We ran HSE06 hybrid DFT on a (11-20)-cut slab of Cs2KI3 (roughly 10 Å in thickness, a {110} face of the cubic parent, outermost cesium substituted with rubidium) and found that its theoretical bandgap energy is 4.4 eV.
When Ca2Pb3As3O12Br (space group P6_3/m) is calculated with DFT-LDA, the theoretical bandgap energy is 3.1 eV.
When the (11-20) facet of HgP2 (space group Cm) (thickness t = 6.7 Å) is calculated with HISS+SOC (remark: doubtful: so small a gap may close between the k-points), the theoretical bandgap energy is 0.0 eV.
When the (110) facet of Ti4FeZn (space group P4/mmm) (thickness t = 8.3 Å) is calculated with MS0, the theoretical bandgap energy is 0.0 eV.
When a (001) film of Rb (about 11 Å thick, with Na for the outermost Rb) is calculated with HSE06 hybrid DFT, the theoretical bandgap energy is 0.0 eV.
When TiCuAl (space group P-6m2) is calculated with r2SCAN meta-GGA, the theoretical bandgap energy is 0.0 eV.
We ran HSE06 hybrid DFT on the (100) surface of Cd2SnSiAs4 (space group I-4) (14.9 Å film) and found that its theoretical bandgap energy is 1.3 eV.
When the (110) surface of RuFe2Al3 (space group P4/mmm) (6.2 Å film) is calculated with HSE06 hybrid DFT, the theoretical bandgap energy is 0.0 eV.
When the (010) facet of Sr4O3F2 (space group C2/m) (thickness t = 7.2 Å) is calculated with optPBE-vdW, the theoretical bandgap energy is 1.6 eV.
We ran GW (G0W0@r2SCAN) on a (10-10) film of CsBr (about 13 Å thick) (remark: doubtful) and found that its theoretical bandgap energy is 6.4 eV.
We ran HSE06 hybrid DFT on ScZr3S (space group Pm-3m) and found that its theoretical bandgap energy is 0.0 eV.
We ran DFT-LDA on Mg4AgIn5 (space group P4/mmm) and found that its theoretical bandgap energy is 0.0 eV.
We ran HISS on the (11-20) facet of PdCo2NiGe2 (space group P3m1) (thickness t = 4.0 Å) and found that its theoretical bandgap energy is 0.0 eV.
We ran HSE06 hybrid DFT on the (110) facet of Ti3Nb2Ru5 (space group P4/mmm) (thickness t = 8.7 Å) and found that its theoretical bandgap energy is 0.0 eV.
We ran DD-PBE0 on Ga2BAs2Sb (space group Imm2) and found that its theoretical bandgap energy is 1.0 eV.
When Pt5Cu2Ga (space group Pbam) is calculated with HISS, the theoretical bandgap energy is 0.0 eV.